Crystal, Symmetry, Functional, Formation energy [eV per atom]
ZnInAsSe, R3m, r2SCAN, -0.6